We ran ωB97M-V//ωB97X-D3(BJ) on the gas-phase dissociation Ir(acac)(C2H4)⁻ → Ir(C2H4)⁻ + acac (acac: acetylacetonato) (remark: not checked against measurements; a ground state's spin is unsure; spin-contaminated) and found that its dissociation energy at 0 K is 4.42 eV.

When gas-phase fragmentation of the TiCl2(NH2)⁻ anion to Cl⁻ and neutral TiCl(NH2) is calculated with ωB97M-V//ωB97X-D3(BJ) (remark: not checked against measurements), the dissociation energy at 0 K is 2.51 eV.

When the gas-phase dissociation RuMeCl⁻ → RuCl⁻ + CH3 is calculated with ωB97M-V//ωB97X-D3(BJ) (remark: not checked against measurements), the dissociation energy at 0 K is 3.02 eV.

When the gas-phase dissociation CoH2Cl⁻ → CoHCl⁻ + H is calculated with ωB97M-V//ωB97X-D3(BJ) (remark: not checked against measurements; unsure, as CCSD(T) disagrees), the dissociation energy at 0 K is 2.03 eV.

We ran ωB97M-V//ωB97X-D3(BJ) on the gas-phase dissociation NbMe4⁺ → NbMe3⁺ + CH3 (remark: not checked against measurements) and found that its dissociation energy at 0 K is 3.10 eV.

When the gas-phase dissociation AuCl2⁺ → AuCl + Cl⁺ is calculated with ωB97M-V//ωB97X-D3(BJ) (remark: not checked against measurements; a ground state's spin is unsure), the dissociation energy at 0 K is 4.51 eV.

We ran ωB97M-V//ωB97X-D3(BJ) on the reaction WCl3(NH2)⁺(g) → WCl2(NH2)(g) + Cl⁺(g) (remark: not checked against measurements) and found that its dissociation energy at 0 K is 9.28 eV.

When the gas-phase dissociation Ir(C5Me5)(C2H4)2⁻ → Ir(C2H4)2⁻ + C5Me5 is calculated with ωB97M-V//ωB97X-D3(BJ) (remark: not checked against measurements; more diffuse functions might bind the anion more; the ion is at best metastable; a dipole-bound anion wouldn't show in this basis), the dissociation energy at 0 K is 2.41 eV.

We ran ωB97M-V//ωB97X-D3(BJ) on the gas-phase dissociation Mo(NtBu)2H⁻ → Mo(NtBu)H⁻ + NtBu (remark: not checked against measurements; a ground state's spin is unsure) and found that its dissociation energy at 0 K is 5.17 eV.

When the reaction RhBr(CO)2⁺(g) → Rh(CO)2(g) + Br⁺(g) is calculated with ωB97M-V//ωB97X-D3(BJ) (remark: not checked against measurements), the dissociation energy at 0 K is 5.76 eV.

We ran ωB97M-V//ωB97X-D3(BJ) on the gas-phase fragmentation of the rearranged SrI2⁺ cation to I⁺ and neutral SrI (remark: not checked against measurements) and found that its dissociation energy at 0 K is 5.81 eV.

When the gas-phase dissociation Cu(OH)(Me-amd)⁻ (rearranged) → Cu(OH) + Me-amd⁻ (Me-amd: N,N'-dimethylacetamidinato) is calculated with ωB97M-V//ωB97X-D3(BJ) (remark: not checked against measurements; the double hybrid and the other functionals disagree), the dissociation energy at 0 K is 3.08 eV.